First-principles data

formula, symmetry, case, functional, remark, result
interstitial H in amorphous In-Ge oxide (In:Ge = 5:1), -, "charge +1, as a hydroxyl whose O is bonded to In at 2.17 Å, In at 2.29 Å, In at 2.30 Å, with the next O 1.53 Å from H", r²SCAN, a learned potential made the glass; this method's wavenumbers just missed their lab check, harmonic ν(O-H) 2810 cm⁻¹; d_O-H 1.011 Å; Bader charge of H 0.62 e
interstitial H near the interface of Al2O3 on cation-terminated In0.5Ga0.5As(001), -, "4.4 Å into the amorphous Al2O3 from interface 1, the upper cation-terminated (001) face of In0.5Ga0.5As against Al2O3, bonded to 1 O at charge +1, bonded to 1 Al at charge -1", r²SCAN, one site in one model; one charge is only metastable; not converged with the cell's size; its depth differs with its charge; the same calculation in HSE06 missed its lab check, (+1/0) charge transition level above the VBM of In0.5Ga0.5As 3.33 eV; (+1/-1) charge transition level above the VBM of In0.5Ga0.5As 1.19 eV
(001)Si/SiO2 structure, -, "Si dangling bond (backed by three O) with Al in place of the Si (charge 0; 3.2 Å into the amorphous SiO2 from the interface; nearest its centre are Al at 0.0 Å, O at 1.7 Å and O at 1.7 Å) in a stack", PBEsol on HSE06 geometries, atoms' shifts narrowly missed their lab check; one small model of the interface, "initial-state Si 2p binding energy shift due to the defect, for a single atom 3.1 Å from the defect centre -0.19 eV; average initial-state O 1s BE shift due to the defect for 2 atoms 3.5 Å from its center 0.01 eV; initial-state O 1s binding energy shift due to the defect, for a single atom 3.6 Å from the defect centre -0.03 eV; initial-state O 1s binding energy shift due to the defect, for a single atom 3.8 Å from the defect centre -0.04 eV; initial-state Si 2p binding energy shift due to the defect, for a single atom 3.8 Å from the defect centre 0.07 eV; initial-state O 1s binding energy shift due to the defect, for a single atom 3.9 Å from the defect centre -0.05 eV"
amorphous In-Ga-Zn oxide (In:Ga:Zn = 1:4:1), -, "O atom (neighbours Ga at 1.80 Å (which has 4 O), Ga at 1.85 Å (4 O), Ga at 2.30 Å (4 O); 2.71 Å from the defect) at an O vacancy (charge +1; the missing O was bonded to 2 Ga and 1 Zn; nearest metals Ga at 1.7 Å, Ga at 2.5 Å, Zn at 2.6 Å, Ga at 2.9 Å and Ga at 3.5 Å)", HSE06 on r²SCAN geometries, a learned potential made the glass; it may ionize in a larger cell; this form is never the stable one in HSE06, s-like net spin within the atom's PAW radius 0.014 electrons; spin-up minus spin-down p occupancy of the atom's PAW sphere 0.027 electrons
hexagonal gallium nitride, -, "Ga-site Al next to Ga-site Mn, charge 0, spin 2, about Cs symmetry, nucleus: Ga with 4 N at 1.95 Å, 3.18 Å from the atom with the most spin, mean of 2 alike", HSE, -, Voronoi spin population of the atom 0.009 electrons; spin-up minus spin-down s occupation in the atom's PAW sphere 0.003 electrons; site-projected net spin of p character (PAW sphere) 0.004 electrons; d contribution to the site's PAW-sphere spin magnetisation 0.002 electrons
gaseous WCp2, -, name: bis(cyclopentadienyl)tungsten, B2GP-PLYP-D3(BJ)//ωB97X-D3(BJ), this method's mean absolute error is over its lab check's limit, EA (adiabatic) 0.56 eV
"In-Ga-Zn oxide (amorphous, 5:1:6 metal atomic ratio)", -, "O atom (bonded to 2 In and 2 Zn; 2.91 Å from the defect) at an O vacancy holding one H (charge -1; as H on metal; the missing O was bonded to 4 In; nearest metals In at 1.5 Å, In at 2.1 Å, In at 2.2 Å, In at 2.5 Å and Zn at 3.7 Å)", LAK on r²SCAN geometries, "such values missed their lab check; a learned potential made the glass; it may ionize in a larger cell; metals trap two of the electrons, and in HSE06 such forms are almost never as stable as charge +1", ¹⁷O quadrupolar coupling constant C_Q -2.82 MHz
amorphous indium-zinc oxide (1:5 In:Zn), -, "O atom (bonded to 1 In and 3 Zn at 1.98 to 2.17 Å), defect-free, melt-quenched sample 3", HSE06 on r²SCAN geometries, such values missed their lab check; a learned potential made the glass, ¹⁷O quadrupolar coupling constant C_Q 1.40 MHz
α-alumina, -, "Al-site Co, charge +1, spin 1/2, about C3 symmetry, nucleus: O with 1 Co at 1.86 Å and 3 Al at 1.88 to 2.04 Å, 1.86 Å from the atom with the most spin, mean of 3 alike", r²SCAN on HSE06 geometries, -, ¹⁷O NQCC -5.54 MHz; Voronoi spin population of the atom 0.033 electrons
GaAs(110) surface with each top-layer Ga capped by one OH and each top-layer As by one H, -, "band of the O-H stretch of weakly hydrogen-bonded OH bonded to Ga (one mode per cell) at the reacting site after the step O-H* + SiMe3(NMe2) → O-SiMe3* + HNMe2, A_cell = 1.4 nm²", r²SCAN+rVV10, the product may have lower forms; rough for a hydrogen-bonded group, band position with Morse anharmonic correction 3584 cm⁻¹
gas-phase formation of TaH4(CH3O) and AlH2(CH3O) from TaH3(CH3O)2 and AlH3 via ligand exchange, -, -, transition-state theory with Eckart tunneling on ωB97M-V//ωB97X-D3(BJ), "not checked against measurements; in ωB97M-V at 300 °C it's limited by the products' separation, so only an upper bound; overstated, as the saddle lies below the reactants; the pair may be trapped as a complex", log10 of the high-pressure-limit rate constant (cm³ molecule⁻¹ s⁻¹) at 100 °C -18.2; log10 of the high-pressure-limit rate constant (cm³ molecule⁻¹ s⁻¹) at 200 °C -15.9; log10 of the high-pressure-limit rate constant (cm³ molecule⁻¹ s⁻¹) at 300 °C -14.4; log10 of the high-pressure-limit rate constant (cm³ molecule⁻¹ s⁻¹) at 400 °C -13.3
"free-standing defect-free H-phase WSe2 monolayer with one Li adatom, at 6% biaxial tensile strain", -, at its adsorption site, r²SCAN+rVV10, this method missed its lab check, "atom–sheet distance, measured from the sheet's mid-plane 3.02 Å"
gaseous TaI3, -, name: tantalum triiodide, binary-encounter-Bethe (BEB) theory on G0W0 levels//ωB97X-D3(BJ), not checked against measurements; a ground state's spin is unsure, "k_ion (Maxwellian electrons, kBT = 2 eV) 1.5e-15 m³/s; k_ion (Maxwellian electrons, kBT = 3 eV) 9.8e-15 m³/s; k_ion (Maxwellian electrons, kBT = 5 eV) 5.1e-14 m³/s; k_ion (Maxwellian electrons, kBT = 10 eV) 2.1e-13 m³/s"
the aqueous cleavage of the Si-O bond of Si(CH2CH2CF3)(OH)2-OSiH3 (a cluster model of a low-k film or a silane's monolayer) by HF with H3O⁺, -, "3 further explicit waters, etchant at 1 mol/L, its parts already together, associative path", ωB97M-V/SMD//B3LYP-D4, this method missed its lab check; the change with temperature is unreliable, "overall free-energy barrier ΔG‡ (80 °C, largest climb from the reactants or any earlier minimum) 83.0 kJ mol⁻¹; decadic logarithm of the Eyring–Polanyi rate per bond in s⁻¹ at 80 °C with the pre-formed etchant complex at 1 mol dm⁻³ 0.6"
cubic boron nitride, -, "N-site C next to a N vacancy, charge +1, spin 1/2, about Cs symmetry, nucleus: B with 4 N at 1.55 to 1.60 Å, 2.41 Å from the atom with the most spin, mean of 2 alike", HSE, in a test radical the isotropic part was over 25% off the all-electron value, isotropic hyperfine parameter a for ¹¹B 5.42 MHz; axial part b of the boron-11 hyperfine tensor (where A∥ = a + 2b) 0.84 MHz
InP(110) surface without adsorbates, -, "reaction H2S → SH* + H* (dissociative adsorption), lateral cell area of 1.47 nm²", r²SCAN+rVV10, -, "ZPE correction to the activation barrier, relative to the adsorbed state -0.09 eV; ZPE correction to the apparent activation barrier, measured from the separated reactants -0.03 eV; ZPE contribution to the adsorption energy of the precursor state before reaction 0.06 eV; change in the product's energy relative to the separated reactants on including ZPE 0.05 eV"
diamond (carbon), -, "interstitial C next to interstitial C, charge 0, C1 symmetry, local vibrational mode: the 3rd highest of 5 found about its light atoms, mostly of atoms other than the defect's C and C", r²SCAN, "the defect has a further local mode, which wasn't calculated", harmonic frequency ω 1736 cm⁻¹; ω_harm (both defect ¹²C → ¹³C) 1730 cm⁻¹; harmonic wavenumber for ¹²C → ¹³C substitution at a site 1.28 Å from the C atom of the defect 1704 cm⁻¹
Zr diffusion in bulk Ir, -, -, GGA-PBEsol, the same calculation in r2SCAN missed its lab check, "diffusion activation energy Q, including any defect formation 4.46 eV"
gas-phase formation of SnH3(CH3) and BH2CH3 from SnH2(CH3)2 and BH3 via ligand exchange, -, -, ωB97M-V//ωB97X-D3(BJ), not checked against measurements, ΔrH(298 K) -34.1 kJ mol⁻¹; reaction free energy ΔG at 100 °C and 1 bar -39.3 kJ mol⁻¹; reaction free energy ΔG at 200 °C and 1 bar -40.9 kJ mol⁻¹; reaction free energy ΔG at 300 °C and 1 bar -42.5 kJ mol⁻¹; reaction free energy ΔG at 400 °C and 1 bar -44.2 kJ mol⁻¹
"In-Ga-Zn oxide (amorphous, 1:2:1 metal atomic ratio)", -, "Zn atom (bonded to 6 O at 1.99 to 2.36 Å), defect-free, melt-quenched sample 7", r²SCAN, such values missed their lab check; a learned potential made the glass, ⁶⁷Zn quadrupolar coupling constant C_Q -21.4 MHz; quadrupolar asymmetry 0.44
adsorbate-free Mo (110) facet, -, "C atom (bonded to 3 H and Al) of intact adsorbed AlMeCl2, coverage 0.89 × 10¹⁴ cm⁻²", r²SCAN on r²SCAN+rVV10 geometries, "at best metastable, as a reacted form is lower", ground-state q_Bader(C) -0.72 e
"Na/Y co-substituted ZnO in the layered hexagonal phase, kept flat, with cation-site fractions of 4.17% and 4.17%, respectively", -, "zero pressure, one Zn44Na2Y2O48 SQS", r²SCAN+rVV10, -, Zn effective coordination number 4.4; mean bond length of zinc atoms 2.025 Å; Na effective coordination number 4.8; mean bond length of sodium atoms 2.226 Å; Y effective coordination number 4.9; mean bond length of yttrium atoms 2.175 Å
YAl3N4, Cm, "Al-site Pd, chemically ordered alloy, 2a site, 4 N neighbors, mean bond length 1.95 Å", HSE, -, "nearest-neighbour distance dNN of Pd (neighbour: N), charge -1 2.08 Å; magnitude of the Pd displacement from its lattice site for defect charge -1 0.05 Å; nearest-neighbour distance dNN of Pd (neighbour: N), charge -2 2.15 Å; magnitude of the Pd displacement from its lattice site for defect charge -2 0.53 Å; nearest-neighbour distance dNN of Pd (neighbour: N), charge -3 2.12 Å; magnitude of the Pd displacement from its lattice site for defect charge -3 0.79 Å"
amorphous ZrB2 with one Zr atom replaced by Au, -, site average, RPBE on r²SCAN geometries, not checked against measurements; a learned potential made the glass; some hops end in hardly any well; some hops differ from the host atom's; only 2 sites gave a value; sites were chosen for an easy hop of the host's atom, relative activation energy for vacancy hopping vs Zr (barrier difference less binding) -0.87 eV